First-principles data

1. amorphous SiO2 with 4.1 OH per nm², hexafluoroacetylacetone (enol) adsorbed, 1.45 nm² cell: r2SCAN+rVV10 (remark: one patch of a glass that a learned potential made; the slab has a lower form) minimum O(molecule)–H(surface) distance 1.84 angstrom, Q_Bader(adsorbate) 0.00 e
2. amorphous Si3N4 with 4.3 NH2 and 4.3 NH per nm², MoO2Cl2 adsorbed on a full inhibitor layer of phenol (bound by phenol → C6H5O* + H*; 1.7 per nm²), 1.16 nm² cell: r2SCAN+rVV10 (remark: one patch of a glass that a learned potential made; the slab has a lower form) minimum O(molecule)–H(surface) distance 1.99 angstrom, minimum Mo(molecule)–N(surface) distance 2.27 angstrom, precursor Mo height above the top non-hydrogen atom of the undisturbed layer -1.9 angstrom, Q_Bader(adsorbate) -0.22 e